Computed values

According to r2SCAN+D3(BJ), a sheet of NiMg₂Br₆ [C2/m, No. 12] (2 layers) has a calculated band gap of 2.07 eV.

At the DFT-PBEsol level, PdNiPt₂Ge₂ [P4̄m2, No. 115] shows a volume of 14.3 Å³ per atom.

At the DFT-HSE06 level, Zr₂Se [P6₃/mmc, No. 194] shows a calculated band gap of 0.00 eV.

At the DFT-PBEsol level, NbP₂ [C2/m, No. 12] shows a volume of 15.6 Å³ per atom.

At the AM05 level, Pd_Si in β-cristobalite SiO₂ [I4̄2d, No. 122] (1 in 16) shows a net spin moment of the cell of 2 μB and a largest spin moment on one atom of 0.714 μB.

At the PBE0@PBE level, Sn_As in Tl₃AsS₃ [R3m, No. 160] (under +1.6% of biaxial strain in the (0001) plane, 1 in 4) (remark: doubtful) shows a calculated widest gap near the Fermi level of 0.951 eV.

At the DFT-r2SCAN level, neutral Ag_Au in AgAuS₄ [P2/c, No. 13] (24-atom cell, from the pure elements) shows a defect formation energy of 0.37 eV.

At the HISS level, B11 AgTi [P4/nmm, No. 129] (remark: doubtful) shows a density of states within about 0.2 eV of the Fermi level of 0.241 states/eV per atom and a mean Fermi velocity of 6.699 10⁵ m/s.

According to DFT-HSE06, the (10-10) surface of BaSr2Ag6 [P6/mmm] (7.1 Å film) (remark: doubtful) has a work function of 3.25 eV.

At the DFT-PBEsol level, neutral Vac_V in PdPt₆V [P4/mmm, No. 123] (32-atom cell, from the pure elements) shows a defect formation energy of 2.91 eV.

According to DFT-HSE06, the (11-20) surface of LuBiO2 [R-3m] (5.1 Å film) (remark: doubtful) has an electron affinity of 2.96 eV.

At the DFT (LDA) level, Pb_In in HfIn₂SiO₇ [Cm, No. 8] (1 in 6) shows a net spin moment of the cell of 0.926 μB and a largest spin moment on one atom of 0.212 μB.

According to DFT-r2SCAN, the (112̄0) surface plane of CuRu₃Ta₂Ti₂ [R3m, No. 160] (6.6 Å film) has a mean distance to the nearest neighbour of 2.593 Å, a distance between the film's outermost nuclei of 4.554 Å and a shortest distance between two atoms of 2.475 Å.

According to r2SCAN+rVV10, the (010) surface plane of CrSrBaO₄ [P2₁/m, No. 11] (14.4 Å film) has a largest spin moment on one atom of 1.560 μB.

According to DFT-HSE06, Ni₃MnMg₂ [P6₃/mmc, No. 194] has a density of states within about 0.4 eV of the Fermi level of 0.343 states/eV per atom, a spin polarisation near the Fermi level of -22.08 % and a largest spin moment on one atom of 3.865 μB.

At the DFT-r2SCAN level, SnPbCs₂GeTe₄ [Cm, No. 8] shows an energy of formation of -0.66 eV per atom.

According to DFT-HSE06, neutral Pᵢ in AgRhP₂O₈ [P1̄, No. 2] (36-atom cell, from the pure elements) (remark: doubtful: it includes the strain energy of another functional's geometry) has a defect formation energy of -3.06 eV.

According to DD-RSH-CAM, Na_Ga in Ga₂Se₂Te [I4₁md, No. 109] (1 in 12) has a calculated widest gap near the Fermi level of 1.732 eV and a calculated gap between filled and empty levels of 1.732 eV.

At the WC level, Ga₉Zn₃Sr [P1̄, No. 2] shows a density of states within about 0.4 eV of the Fermi level of 0.336 states/eV per atom.

At the DFT-r2SCAN level, Ti₈C₂N₃ [C2/m, No. 12] shows a lattice constant a of 10.48 Å, a lattice constant b of 6.044 Å and a lattice constant c of 5.174 Å.

According to DFT-PBEsol, neutral Ba_Pd in PdBaP [P6̄m2, No. 187] (24-atom cell) (remark: doubtful) has a density of states within about 0.4 eV of the Fermi level of 0.379 states/eV per atom.

At the M06-SX level, K2FeNiCl6 [C2] shows a net moment of 0.60 μB per atom.

According to DFT-PBEsol, Ga₂CuPd₃ [Ibam, No. 72] has an elastic Debye temperature of 236.0 K.

At the DFT-r2SCAN level, Cd_Hf in Ni₂HfSi₂ [I4/mmm, No. 139] (1 in 5) shows a lattice constant a of 3.771 Å, a lattice constant c of 9.516 Å, a mean distance from the doped site to its 16 nearest neighbours of 2.977 Å and a change in volume per atom of 1.431 %.

According to rVV10, a sheet of MoSSe [Pmmn, No. 59] (1 layer) has an ionization potential of 5.72 eV.

According to DFT-HSE06, Ge_Pt in L12-ordered Pt₃Cr (8.33% Ge) (remark: doubtful: the cells may be in different spin or electronic states, so their differences needn't come from the stated change) has a density of states within about 0.4 eV of the Fermi level of 0.590 states/eV per atom, a spin polarisation near the Fermi level of 56.00 %, a net spin moment of the cell of 13.02 μB and a largest spin moment on one atom of 3.511 μB.

According to DFT-PBEsol, BaMg2Bi2 [I4/mmm] has an energy of formation of -0.64 eV per atom.

At the MACE-MPA-0 (machine-learned potential) level, MoNb₂Zr [P4/mmm, No. 123] shows an energy of formation of -0.01 eV per atom.

According to r2SCAN+rVV10, the (101) surface plane of Th₂Ge [I4/mcm, No. 140] (6.9 Å film) has a surface energy of 1.54 J/m².

At the DFT-HSE06 level, a (11-20) film of ScYRb₂S₄ (about 8 Å thick, with K for the outermost Rb) shows a calculated smallest direct gap of 3.287 eV.

According to PBEsol0, Cs3K2AuBi2 [C2/m] has a calculated band gap of 1.49 eV.

At the DFT-HSE06 level, Mo_Hf in HfYBa₂O₆ [Fm3̄m, No. 225] (1 in 4) shows a density of states within about 0.4 eV of the Fermi level of 0.229 states/eV per atom, a spin polarisation near the Fermi level of -73.57 %, a net spin moment of the cell of 2 μB and a largest spin moment on one atom of 0.158 μB.